According to r2SCAN with independent particles and HSE06's gap, KLiSe (P4/nmm, tetragonal) has a high-frequency dielectric constant ε∞ in the independent-particle approximation of 3.88, an Abbe number of 16.4, a variation of the optical absorption onset with polarisation of 0.23 eV and a linear absorption coefficient at a wavelength of 589 nm of 0.00 per μm. According to an independent-particle absorption spectrum (r2SCAN, shifted to HSE06's gap), NbOBr₂ (C2, monoclinic) has a high-frequency dielectric constant ε∞ in the independent-particle approximation of 5.69, a static birefringence Δn (IPA) of 0.413, an index of refraction n(λ → ∞) at the independent-particle level of 2.39 and a theoretical absorption onset offset E_onset − Eg of 0.33 eV. According to r2SCAN+rVV10 with independent particles and HSE06's gap, In4Se3S (R3m) has a high-frequency dielectric constant ε∞ in the independent-particle approximation of 7.32, a variation of the optical absorption onset with polarisation of 1.21 eV, a photovoltaic efficiency limit for an absorber thickness of 500 nm of 27.7 % and a linear absorption coefficient at a wavelength of 589 nm of 2.49 per μm. At the r2SCAN with independent particles and rev-vdW-DF2's gap level, alpha-TiNBr (Pmmn, orthorhombic) shows a high-frequency dielectric constant ε∞ in the independent-particle approximation of 9.11 and a variation of the optical absorption onset with polarisation of 1.58 eV.